Calculated properties

PtRhRuZr [#47] / r2SCAN meta-GGA / Zr 4d PDOS at E$_{F}$ (states/eV/Zr atom) 0.48 / Ru 4d PDOS at E$_{F}$ (states/eV/Ru atom) 1.43 / Rh 4d PDOS at E$_{F}$ (states/eV/Rh atom) 0.64 / Pt 5d PDOS at E$_{F}$ (states/eV/Pt atom) 0.32
FeGaNNi$_{2}$ [#123] / r2SCAN meta-GGA / Fe 3d PDOS at E$_{F}$ (states/eV/Fe atom) 0.31 / Ni 3d PDOS at E$_{F}$ (states/eV/Ni atom) 0.22 / Ga 4s PDOS at E$_{F}$ (states/eV/Ga atom) 0.042 / Ga 4p PDOS at E$_{F}$ (states/eV/Ga atom) 0.064 / N 2p PDOS at E$_{F}$ (states/eV/N atom) 0.094
AuCu3-type Bi$_{3}$La / r2SCAN+rVV10 / La 5d PDOS at E$_{F}$ (states/eV/La atom) 0.42 / La 4f PDOS at E$_{F}$ (states/eV/La atom) 0.17 / Bi 6s PDOS at E$_{F}$ (states/eV/Bi atom) 0.033 / Bi 6p PDOS at E$_{F}$ (states/eV/Bi atom) 0.47
B$_{2}$Ni$_{13}$Tm$_{3}$ [#191] / r2SCAN meta-GGA / Tm 5d PDOS at E$_{F}$ (states/eV/Tm atom) 0.24 / Ni 3d PDOS at E$_{F}$ (states/eV/Ni atom) 0.50 / B 2p PDOS at E$_{F}$ (states/eV/B atom) 0.17
Ga$_{2}$Pd$_{8}$Te [#71] / r2SCAN meta-GGA / Pd 4d PDOS at E$_{F}$ (states/eV/Pd atom) 0.29 / Ga 4s PDOS at E$_{F}$ (states/eV/Ga atom) 0.064 / Ga 4p PDOS at E$_{F}$ (states/eV/Ga atom) 0.28 / Te 5s PDOS at E$_{F}$ (states/eV/Te atom) 0.049 / Te 5p PDOS at E$_{F}$ (states/eV/Te atom) 0.63
B$_{2}$MnRh$_{5}$Sc$_{2}$ [#127] / r2SCAN meta-GGA / Sc 3d PDOS at E$_{F}$ (states/eV/Sc atom) 0.27 / Mn 3d PDOS at E$_{F}$ (states/eV/Mn atom) 0.25 / Rh 4d PDOS at E$_{F}$ (states/eV/Rh atom) 0.35 / B 2p PDOS at E$_{F}$ (states/eV/B atom) 0.21
NbTa$_{4}$V [#12] / r2SCAN meta-GGA / Ta 5d PDOS at E$_{F}$ (states/eV/Ta atom) 0.89 / Nb 4d PDOS at E$_{F}$ (states/eV/Nb atom) 0.92 / V 3d PDOS at E$_{F}$ (states/eV/V atom) 1.02
Pd$_{8}$ScTi$_{2}$ [#12] / r2SCAN meta-GGA / Sc 3d PDOS at E$_{F}$ (states/eV/Sc atom) 0.53 / Ti 3d PDOS at E$_{F}$ (states/eV/Ti atom) 1.15 / Pd 4d PDOS at E$_{F}$ (states/eV/Pd atom) 0.21
GaLa$_{2}$Pt$_{2}$ [#15] / r2SCAN meta-GGA / La 5d PDOS at E$_{F}$ (states/eV/La atom) 0.77 / La 4f PDOS at E$_{F}$ (states/eV/La atom) 0.092 / Pt 5d PDOS at E$_{F}$ (states/eV/Pt atom) 0.19 / Ga 4s PDOS at E$_{F}$ (states/eV/Ga atom) 0.037 / Ga 4p PDOS at E$_{F}$ (states/eV/Ga atom) 0.52
Ni$_{6}$SrZn$_{6}$ [#71] / r2SCAN meta-GGA / Sr 4d PDOS at E$_{F}$ (states/eV/Sr atom) 0.44 / Ni 3d PDOS at E$_{F}$ (states/eV/Ni atom) 0.65 / Zn 3d PDOS at E$_{F}$ (states/eV/Zn atom) 0.011
Ca$_{2}$EuIrO$_{6}$ [#148] / r2SCAN meta-GGA / Ca 3d PDOS at E$_{F}$ (states/eV/Ca atom) 0.028 / Eu 5d PDOS at E$_{F}$ (states/eV/Eu atom) 0.077 / Eu 4f PDOS at E$_{F}$ (states/eV/Eu atom) 1.63 / Ir 5d PDOS at E$_{F}$ (states/eV/Ir atom) 0.94 / O 2p PDOS at E$_{F}$ (states/eV/O atom) 0.11
B$_{6}$NbZr$_{2}$ [#191] / r2SCAN meta-GGA / Zr 4d PDOS at E$_{F}$ (states/eV/Zr atom) 0.38 / Nb 4d PDOS at E$_{F}$ (states/eV/Nb atom) 0.67 / B 2p PDOS at E$_{F}$ (states/eV/B atom) 0.077
Ca$_{2}$Ge$_{3}$Pt$_{4}$Si [#115] / r2SCAN meta-GGA / Ca 3d PDOS at E$_{F}$ (states/eV/Ca atom) 0.31 / Pt 5d PDOS at E$_{F}$ (states/eV/Pt atom) 0.35 / Ge 4s PDOS at E$_{F}$ (states/eV/Ge atom) 0.032 / Ge 4p PDOS at E$_{F}$ (states/eV/Ge atom) 0.41 / Si 3p PDOS at E$_{F}$ (states/eV/Si atom) 0.31
Hf$_{5}$S$_{8}$ [#166] / r2SCAN meta-GGA / Hf 5d PDOS at E$_{F}$ (states/eV/Hf atom) 0.61 / S 3p PDOS at E$_{F}$ (states/eV/S atom) 0.086
Ca$_{2}$Ga$_{2}$LaNi$_{4}$ [#12] / r2SCAN meta-GGA / Ca 3d PDOS at E$_{F}$ (states/eV/Ca atom) 0.27 / La 5d PDOS at E$_{F}$ (states/eV/La atom) 0.63 / La 4f PDOS at E$_{F}$ (states/eV/La atom) 0.083 / Ni 3d PDOS at E$_{F}$ (states/eV/Ni atom) 0.50 / Ga 4s PDOS at E$_{F}$ (states/eV/Ga atom) 0.037 / Ga 4p PDOS at E$_{F}$ (states/eV/Ga atom) 0.63
Fe3Ni3Ga2 [Pmmm] / r2SCAN meta-GGA / Fe 3d PDOS at E$_{F}$ (states/eV/Fe atom) 0.50 / Ni 3d PDOS at E$_{F}$ (states/eV/Ni atom) 0.44 / Ga 4s PDOS at E$_{F}$ (states/eV/Ga atom) 0.036 / Ga 4p PDOS at E$_{F}$ (states/eV/Ga atom) 0.21